Simulation summary

formula	symmetry	case	theory	result
Pd$_{2}$Mo	C2/m	-	DFT-r2SCAN	compression modulus 216 GPa
Ti$_{2}$PdO$_{6}$	P4$_{2}$/mnm	-	DFT-r2SCAN	ΔE$_{f}$ -2.34 eV atom⁻¹
VAgF$_{6}$	C2/m	shells: Ag 4d	PBEsol-1/2 on Ag 4d	E$_{g}$^dir − E$_{g}$ (PBEsol-1/2, Ag 4d) 0.07 eV
CaCdBeSeO$_{4}$F$_{4}$	I$\bar{4}$m2	-	DFT-r2SCAN	total magnetic moment per atom 0.00 μ_B/atom
Sn$_{15}$AcLaBa$_{15}$O$_{48}$	P1	-	B3LYP	theoretical E$_{gap}$ 2.89 eV
BaSr8CaSi4Se8	R-3m	neutral Se vacancy	DFT-r2SCAN	change in net magnetic moment per vacancy 0.00 μB
Ca3Ga2V3O12	Ia-3d	-	DFT-r2SCAN	compression modulus 141 GPa
β-GaS	-	-	DFT-r2SCAN	ionisation energy of a hydrogen-like donor 230.6 meV; effective Bohr radius of a hydrogenic donor 4.2 Å; static relative permittivity ε$_{r}$ screening a point charge 7.4